Computed values

crystal & system & theory & remark & Hf 4f7/2 BE shift from the substrate signal [eV] \\
\hline
clean (001)-oriented monoclinic HfO$_{2}$ surface & surface Hf atom (bonded to 4 O, and to C of the adsorbate; 0.9 Å below the adsorbate-free surface's top heavy atom) beside intact adsorbed SiMe3(NHSiMe3), surface coverage 0.95 nm⁻² & HSE06 ΔSCF on r²SCAN+rVV10 geometries & its lab check passed, but had no case like this; the surface is metastable, as it has a lower form; at best metastable, as a reacted form is lower; a bond of the surface opens; less sure for a transition metal in a compound & 0.27 \\